r2SCAN gives tetragonal PtCu2Au2 [I4/mmm] a formation energy per atom of -0.11 eV per atom. r2SCAN+rVV10 gives monoclinic Cs2TlBiI6 [C2/m] a formation energy per atom of -1.07 eV per atom. HSEsol predicts that tetragonal BaMgTe2 [I-42d] has a formation energy per atom of -1.42 eV per atom. r2SCAN+U gives tetragonal Cs2NiAlO4 [I-4] a formation energy per atom of -1.95 eV per atom. r2SCANh predicts that Li2TeO3 [Cc] has a formation energy per atom of -1.66 eV per atom. r2SCAN predicts that Sc2Rh3Ir3B [R3m] has a formation energy per atom of -0.82 eV per atom. r2SCAN+U+rVV10 predicts that rhombohedral PbCrO3 [R3c] has a formation energy per atom of -1.75 eV per atom. r2SCAN+U predicts that monoclinic Fe7V3O16 [Cm] has a formation energy per atom of -1.89 eV per atom.